## pristine m-ZrO2(001), ordered monolayer of the carboxylic acid C13H26O2 (R-COOH → RCOO* + H*, R = dodecyl, H* on a surface anion), areal density 3.73 nm⁻², 1-molecule supercell
BEEF-vdW on rev-vdW-DF2 geometries results
remark: this kind of calculation missed its lab check; such changes were mostly too negative; the surface may rebuild to a lower form; includes a rearrangement of the surface
vacuum level shift ΔE_vac on coating, excluding band bending: -1.41 eV

## uncoated rutile-phase TiO2(110), ordered monolayer of the amine C10H6F17N (R-NH2 → RNH2*, R = 1H,1H,2H,2H-perfluorodecyl), areal density 2.61 nm⁻², 1-molecule supercell
BEEF-vdW on rev-vdW-DF2 geometries results
remark: this kind of calculation missed its lab check; sensitive to the slab's thickness; such changes were mostly too negative
vacuum level shift ΔE_vac on coating, excluding band bending: -0.61 eV

## bare ZrN(100), ordered monolayer of the thiol C4H10S (R-SH → RS* + ½ H2, R = butyl), 3.18 molecules per nm², 1 per cell
r²SCAN+rVV10 on rev-vdW-DF2 geometries results
remark: this kind of calculation missed its lab check; such changes were mostly too negative
change in work function after coating (Δφ): 0.91 eV

## clean W(110), ordered monolayer of the carboxylic acid C19H38O2 (R-COOH → RCOO* + ½ H2, R = octadecyl), areal density 4.72 nm⁻², 1-molecule supercell
r²SCAN+rVV10 on rev-vdW-DF2 geometries results
remark: this kind of calculation missed its lab check; such changes were mostly too negative; a carboxylate has bent over, and binds through its carbon too
change in work function after coating (Δφ): -1.29 eV